DFT results

Q: What does rev-vdW-DF2 give for *CH3F → *CH3 + *F over Rh(100) (remark: not checked against measurements)?
A: The reaction energy for separately adsorbed reactants and products is -0.75 eV.

Task: estimate the r2SCAN result for Co diffusion along the coincidence interface of Cu(111) with Al-terminated wurtzite AlN(0001) (matched at 13:9 surface cells, rotated by 13.9°, AlN strained by -2.2% and -2.2%) (remark: this method missed its lab check; an idealized interface).
Answer: E(substitutional Co) − E(most stable Co state there) 0.00 eV, energy of the Co_Cu–v_Cu pair above the most favourable Co configuration there 1.04 eV and relative energy of the Co interstitial or interstitialcy, referenced to the most stable Co state there 2.11 eV

Q: What does r²SCAN-D4//ωB97X-D3(BJ) give for the gas-phase ligand exchange Rh(EtCp)(cod) + AlH3 → RhH(cod) + AlH2(EtCp) (cod: 1,5-cyclooctadiene) (remark: not checked against measurements; one step's saddle wasn't found in DFT)?
A: The enthalpy of the singlet transition state for step 1 of 2 relative to the separated reactants at 298 K is 2.2 kJ/mol.

Q: What does PBEsol give for the band of the symmetric W-F stretch of F bonded to Mo and W (mixed with the Mo-F stretch of F bonded to Mo and W; one mode per cell) at the reacting site after the step WF4* → WF3* + F* (earlier: WF6 dissociates at its bond to F, then the fragment gives F to the face) on adsorbate-free Mo(110) (1.1 nm² cell) (remark: such values missed their lab check in r2SCAN+rVV10; the product may have lower forms)?
A: The harmonic vibrational wavenumber ν̃ is 483 1/cm.

Q: What does BEEF-vdW on rescaled rev-vdW-DF2 geometries give for subsurface O_i beneath Ni/Si-terminated NiSi(010) (axes b < a < c, 1.7 O atoms/nm², most stable site 2.15 to 4.3 Å deep) (remark: the same calculation in rev-vdW-DF2 missed its lab check on pure metals; metastable, as a structure with a displaced host atom lies lower)?
A: The O absorption energy relative to H2O(g) − H2(g) (negative if exothermic) is 2.34 eV and the E − E(O on surface) is 3.44 eV.

Q: What does harmonic transition-state theory on r²SCAN+rVV10//rev-vdW-DF2 give for the reaction Al(N(CH3)2)3* + CuCl* → Al(N(CH3)2)3Cl* + Cu* on Al/Cu-terminated θ-CuAl2(101) (remark: the same calculation in rev-vdW-DF2 missed its lab check on barriers; the surface itself rearranges)?
A: The log10 k_fwd (s⁻¹ per site, unit coverages) at 200 °C is -2.7, the log10 k_fwd (s⁻¹ per site, unit coverages) at 300 °C is -0.2, the log10 k_fwd (s⁻¹ per site, unit coverages) at 400 °C is 1.6 and the log10 of the reverse rate constant in s⁻¹ at 300 °C, per site at unit coverages is 1.5.

Task: estimate the B2GP-PLYP-D3(BJ)//ωB97X-D3(BJ) result for the gas-phase dissociative electron attachment e⁻ + Y(NH2)(OEt)2 → Y(NH2)(OEt) + OEt⁻ (remark: not checked against measurements).
Answer: 0 K thermochemical limit for the reaction 3.21 eV

Q: What does HSE06 ΔSCF give for an Al atom (bonded to 4 O at 1.77 to 1.85 Å and 1 Cl at 2.36 Å; bonded to the added Cl; 0.3 Å into the amorphous InGaZnO4 from the interface) at an O vacancy with added 2 Cl (charge 0; 0.4 Å into the amorphous InGaZnO4 from the interface) in a stack of all-amorphous Al2O3-on-InGaZnO4 stack (remark: atoms' shifts narrowly missed their lab check; one small model of the interface; includes a wider rearrangement of the stack; the frozen core made Al's shifts 12% off in test molecules; the band offset between the layers probably has the wrong sign)?
A: The EB − ⟨EB⟩ for Al 2p (average taken inside the amorphous Al2O3 without the defect) is -0.36 eV.